orthorhombic Fe7Pt (space group Pmmm, orthorhombic) by DFT-r2SCAN -> E_form -0.10 eV atom⁻¹
TaAu5 (space group P4/mmm), +0.75% uniaxial strain along [100] by EAM (force field) -> V/N 17.4 A^3/atom
cubic MgRh2S4 (space group Fd-3m, cubic) by DFT-PBEsol -> bulk modulus B0 109 GPa
monoclinic Co3AgSn3 (space group Cm, monoclinic) by DFT-PBEsol -> E_form 0.06 eV atom⁻¹
YNi2Ge2 (space group I4/mmm) by PET-OMat-S (machine-learned potential) -> E_form -0.69 eV atom⁻¹
orthorhombic BaCu2Bi4 (space group Cmmm, orthorhombic), biaxially strained by +1.6% in the (010) plane, cell otherwise fixed by r2SCAN+D3(BJ) -> avg. NN distance rNN 2.874 Å, shortest Cu nearest-neighbour distance 2.583 Å, first-shell Cu bond distance (max.) 2.583 Å
Ca2AgBiSe4 (space group P2/m) by DFT (LDA) -> calculated energy band gap 0.60 eV
rhombohedral Co4ZnGa3 (space group R-3m, rhombohedral) by DFT-r2SCAN -> V/N 11.4 A^3/atom
Hf2Zr2S7Se (space group P3m1), -1% uniaxial strain along [0001] by r2SCAN+D3(BJ) -> calculated smallest valence-to-conduction band gap at the same k-point 1.361 eV
triclinic C6H22F4N2Sn (space group P-1, triclinic) by rVV10 -> E_form -0.58 eV atom⁻¹
Ba2SnTe3 (space group C2/c), -0.75% biaxial strain in the (001) plane by DFT-r2SCAN (remark: doubtful: two programs disagree under PBEsol) -> direction-averaged hole mass mh (harmonic mean) 1.096 m₀
orthorhombic AsS (space group Cmc21, orthorhombic) by r2SCAN+rVV10 -> density of electronic states g(E) within roughly 0.4 eV on either side of the Fermi level 0.392 states/eV per atom
trigonal BaGd2Se3 (space group P-3m1, trigonal) by DFT (LDA) (remark: not the ground state) -> magnetic moment 2.25 Bohr magnetons per atom
trigonal In3Ga3P2As4 (space group P3m1, trigonal) by DFT-PBEsol -> a-axis lattice constant 4.092 Å, c lattice constant 20.27 Å, mass per unit volume 5.170 g cm⁻³, avg. NN distance rNN 2.475 Å
Ni3Fe (space group Pmmn), -1% biaxial strain in the (001) plane by GAM (remark: doubtful: the average over energy may be far from the value at the Fermi level itself, and can even change the other way) -> density of electronic states g(E) within roughly 0.2 eV on either side of the Fermi level 0.839 states/eV per atom
monoclinic Ba3Li3CdAu4 (space group Cm, monoclinic) by DFT-r2SCAN -> V/N 26.5 A^3/atom